compound; case; theory; remark; result
the reaction Al(CH3CH(CH2)CH3)3Br* + TiBr3* → Al(CH3CH(CH2)CH3)2Br* + Ti(CH3CH(CH2)CH3)Br3* on Al-terminated Al3Ti(110); -; optB88-vdW//rev-vdW-DF2; "this method puts whole depositions too far uphill; the program warned about an electronic state"; reaction energy at infinite separation of the adsorbed species -0.25 eV
clean Cu(111) surface; "reaction HfCp2Cl2 → C10H9Cl2Hf* + H* (by C-H scission; HfCp2Cl2 = dichlorobis(cyclopentadienyl)hafnium), supercell area of 0.88 nm²"; r2SCAN+rVV10; not checked against measurements; energy of the adsorbed products relative to the separated reactants -0.90 eV
reaction SiH2SiH2* → 2 SiH2* on Si-terminated C54-TiSi2(111); -; r2SCAN+rVV10//rev-vdW-DF2; not checked against measurements; reaction energy at infinite separation of the adsorbed species -0.17 eV
clean Ir(111) surface; etch step ClF3(g) → Cl (on 3 Ir) + 3 F (each on 1 Ir) (ClF3 breaking its Cl-F bond), cell area 1.02 nm²; RPBE//r2SCAN+rVV10; not checked against measurements; energy of reaction, separated reactants to product -5.36 eV
clean Pt(111) surface; "reaction Ru(tmm)(CO)3 → Ru(tmm)(CO)2* + CO* (Ru(tmm)(CO)3 = tricarbonyl(trimethylenemethane)ruthenium) at a full inhibitor layer of aniline (bound by aniline → aniline*; 1.8 per nm²), supercell area of 1.67 nm²"; optB88-vdW//r2SCAN+rVV10; "not checked against measurements; the inhibitors move aside, over an unknown barrier"; energy of the adsorbed products relative to the separated reactants -2.21 eV
elementary step *PtF₆ + *SiH₃ → *PtF₅ + *SiH₃F on the Si-terminated (011) surface of PtSi (b < a < c setting); -; RPBE//rev-vdW-DF2; this method puts whole depositions too far uphill; reaction energy at infinite separation of the adsorbed species -0.93 eV
reaction CoCl₂* + H* → CoCl* + HCl* on the Al/Co-terminated CoAl(110) surface; -; RPBE//rev-vdW-DF2; "this method puts whole depositions too far uphill; the program warned about an electronic state"; reaction energy at infinite separation of the adsorbed species 0.82 eV
dissociation of SiI₃N(C(CH₃)(NCH₃))(CH₃)* into Me-amd* and SiI₃* on Si-terminated NiSi₂(111); Me-amd: N,N'-dimethylacetamidinate; RPBE//rev-vdW-DF2; "not checked against measurements; a lower, chelated state may have been missed"; reaction energy at infinite separation of the adsorbed species -1.58 eV
Mo(c-C(CHCH₃)CHCHCHCH)* → Mo* + c-C(CHCH₃)CHCHCHCH* on Mo(110); -; rev-vdW-DF2; this method puts whole depositions too far uphill; reaction energy at infinite separation of the adsorbed species -0.04 eV
amorphous Al2O3 with 7.2 OH per nm²; reaction GaCl3 → GaCl2* + Cl*, 1.11 nm² cell; ωB97M-V//r2SCAN+rVV10; "not checked against measurements; one patch of a glass that a learned potential made; other bonds change too; the slab has a lower form"; energy of the adsorbed products relative to the separated reactants -1.99 eV
NH₃* + Br* → NH₂* + HBr* on the Si-terminated (10-11) surface of hexagonal MoSi₂; -; optB88-vdW//rev-vdW-DF2; "not checked against measurements; the surface itself rearranges"; reaction energy at infinite separation of the adsorbed species 0.81 eV
clean Ru(0001) surface; "reaction [C6H6N]* + Ru(PhEt)(Et-chd) → [C6H6N]Ru(PhEt)* + Et-chd (Ru(PhEt)(Et-chd) = (1-ethyl-1,4-cyclohexadiene)(ethylbenzene)ruthenium) at a full inhibitor layer of aniline (bound by aniline → C6H6N* + ½ H2; 1.9 per nm²), supercell area of 1.57 nm²"; rev-vdW-DF2//r2SCAN+rVV10; "not checked against measurements; a spectator ligand has slipped on or left its metal"; overall energy change of reaction from isolated reactants to isolated products -0.42 eV
surface reaction Al(CH₃CH(CH₂)CH₃)Cl(ads) → AlCl(ads) + CH₃CH(CH₂)CH₃(ads) on Al-terminated γ-TiAl(110); -; optB88-vdW//rev-vdW-DF2; this method puts whole depositions too far uphill; reaction energy at infinite separation of the adsorbed species 0.38 eV
H-covered Si(001)-2×1, strained by −1.5% in its plane; reaction H(g) + H* → H2(g) (abstraction by a radical) at a surface Si atom, surface supercell of 2.29 nm²; ωB97M-V//r2SCAN+rVV10 with a CCSD(T) cluster correction; not checked against measurements; "reaction energy after desorption of the gaseous product, relative to the separated reactants -1.03 eV; E(adsorbed products) − E(separated reactants), before desorption -1.07 eV; E_des of the gaseous product 0.03 eV"
elementary step AlCl₂* + * → AlCl* + Cl* on RuAl(100) with Al termination; -; RPBE//rev-vdW-DF2; this method puts whole depositions too far uphill; reaction energy at infinite separation of the adsorbed species 0.06 eV
reaction MoHCp2* → MoCp2* + H* on Si-terminated Mo3Si(110); -; r2SCAN+rVV10//rev-vdW-DF2; this method puts whole depositions too far uphill; reaction energy at infinite separation of the adsorbed species 0.08 eV